Computed values

According to PBEsol, InAl3GaSb5 (Cm) (remark: doubtful) has an effective mass of electrons of 0.05 mₑ.
At the MS-PBEl level, La2SeF2Cl2 (R-3m, no. 166) shows an effective mass of electrons of 1.04 mₑ.